{"compound": "RaCd2P2", "space_group": "P-3m1", "system": "S substituting for P, 1 in 12", "method": "r²SCAN", "a-axis length [Å]": 4.490, "c-axis length [Å]": 7.751, "avg. dopant–NN distance (4 neighbors) [Å]": 2.843, "lattice volume change on a per-atom basis [%]": 0.997}
{"compound": "B₄AsP₃", "space_group": "P4̄3m", "method": "GFN1-xTB (tight binding)", "average volume per atom [Å³/atom]": 12.3}
{"compound": "Ba3Pt7Ga2", "space_group": "C2/m", "system": "(100) surface, 13.8 Å film", "method": "SOGGA", "remark": "doubtful: it includes the strain energy of another functional's geometry", "surface formation energy [J m-2]": 1.24}
{"compound": "In6As5Sb", "space_group": "P-1", "system": "neutral Li interstitial, 24-atom cell", "method": "HSE06", "DOS within ~0.4 eV of EF [states/eV per atom]": 0.349}
{"compound": "WMo₃Se₂Te₆", "space_group": "Cm", "system": "neutral Se-on-Te antisite (SeTe) (site 4 of 6), 24-atom supercell, referenced to the pure elements", "method": "SevenNet-l3i5 (machine-learned potential)", "remark": "doubtful: it includes the strain energy of another functional's geometry", "defect formation energy [eV]": -0.58}
{"compound": "TiCoAgAl", "space_group": "P4mm", "system": "neutral Co vacancy (VCo), cell size N_atoms = 32", "method": "r²SCAN", "remark": "doubtful", "average outward movement of the atoms coordinating the defect site [Å]": -0.028, "maximum host-atom displacement [Å]": 0.135}
{"compound": "In₂Al₃As₅", "space_group": "Cm", "system": "(010) facet, d_slab = 6.2 Å", "method": "HSE06", "ionization potential (IP) [eV]": 5.63}
{"compound": "V5Ga3", "space_group": "I-4m2", "method": "PBEsol", "average volume per atom [Å³/atom]": 13.4}
{"compound": "YScAgCu", "space_group": "P4mm", "method": "PET-OMat-S (machine-learned potential)", "Voigt–Reuss–Hill shear modulus [GPa]": 28.56, "Hill Young's modulus EH [GPa]": 75.77, "elastic stiffness constant C11 [GPa]": 97.94, "elastic stiffness constant C12 [GPa]": 58.72, "elastic stiffness constant C13 [GPa]": 58.30, "elastic stiffness constant C33 [GPa]": 110.0}
{"compound": "ZrBr₂", "space_group": "R3̄", "system": "(101̄1) facet, d_slab = 14.5 Å", "method": "vdW-DF-cx", "remark": "doubtful: it includes the strain energy of another functional's geometry", "surface formation energy [J m-2]": 0.10}
{"compound": "CoI₃", "space_group": "R3̄", "system": "sheet, 2 ML", "method": "GW (G₀W₀@r2SCAN)", "calculated lowest direct band-gap energy E_dir [eV]": 2.405}
{"compound": "SrBiFeTiO6", "space_group": "R3", "method": "r²SCAN", "remark": "not the ground state", "a-axis length [Å]": 5.585, "c-axis length [Å]": 13.74}
{"compound": "Ca₂LaIn₉", "space_group": "P4/mmm", "system": "Hg-on-In substitution (HgIn) (site 4 of 4), 1-in-18 replacement", "method": "HSE06", "remark": "doubtful: it includes the strain energy of another functional's geometry", "substitution energy E_sub [eV]": 0.04}
{"compound": "VOF₃", "space_group": "Cmc2₁", "system": "sheet, 2 ML", "method": "rVV10", "calculated lowest direct band-gap energy E_dir [eV]": 3.135}
{"compound": "Au₂CuSn₄", "space_group": "C2/m", "method": "PET-OMAD-S (machine-learned potential)", "average volume per atom [Å³/atom]": 22.1}
{"compound": "CaBiS₂Br", "space_group": "C2/m", "system": "As-on-S substitution (AsS) (4-fold site), 1-in-12 replacement", "method": "optB88-vdW", "calculated max. energy gap near EF [eV]": 1.154, "calculated electronic gap between occupied and empty levels [eV]": 0.439}